First-principles data

- CoZnS2 [R3m]: r2SCAN+rVV10 energy of formation -0.71 eV per atom
- Ti3HfN5 [Cm]: DFT (r2SCAN) energy of formation -1.73 eV per atom
- CdHg2Cs2Se3S [C2/m]: DFT (r2SCAN) energy of formation -0.85 eV per atom
- K2CsAs [Fm-3m]: r2SCAN+rVV10 energy of formation -0.48 eV per atom
- CuTeCl5 [C2]: r2SCAN+U+rVV10 energy of formation -0.68 eV per atom
- TlSe-type GaInTe2 [I4/mcm]: r2SCAN+rVV10 energy of formation -0.35 eV per atom
- Cu2HgSiS4 [I-42m]: hybrid DFT (HSE06) energy of formation -0.53 eV per atom
- Mo2V2O11 [C2/m]: r2SCAN+U energy of formation -2.06 eV per atom
- CdAu4P12 [P21/c]: DFT (r2SCAN) energy of formation -0.08 eV per atom
- Tc2ZnO8 [P-3]: vdW-DF3-opt2 energy of formation -1.53 eV per atom
- ScHf3N4 [Pm-3m]: DFT (r2SCAN) energy of formation -2.03 eV per atom
- Al2Zn2Hg [Immm]: optB86b-vdW energy of formation 0.08 eV per atom
- Cu(CO2)(BF4) [C2]: r2SCAN+U+rVV10 energy of formation -2.05 eV per atom
- BeTi3B5 [P-62m]: DFT (r2SCAN) energy of formation -0.95 eV per atom
- Pd3CuO4 [Pnnm]: r2SCAN+U energy of formation -0.71 eV per atom
- CrO2 [I4/m]: r2SCAN+rVV10 energy of formation -2.13 eV per atom [measured: CrO2 (P42/mnm): formation enthalpy = -598 kJ/mol (298 K)]
- In4S5 [P-3m1]: r2SCAN+rVV10 energy of formation -0.64 eV per atom
- Nb6KS8 [P-3]: DFT (r2SCAN) energy of formation -1.36 eV per atom
- SnPd3O8 [P2/m]: DFT (r2SCAN) energy of formation -0.76 eV per atom
- AlVFe2 [F-43m]: DFT (r2SCAN) energy of formation -0.13 eV per atom
- Zr9S2 [P21/c]: DFT-PBEsol energy of formation -0.64 eV per atom
- ZrHfCaN3 [P3m1]: DFT-PBEsol energy of formation -1.78 eV per atom
- LiTiNbO5 [I4/m]: DFT (r2SCAN) energy of formation -2.92 eV per atom
- PbSe4 [P1]: r2SCAN+rVV10 energy of formation -0.23 eV per atom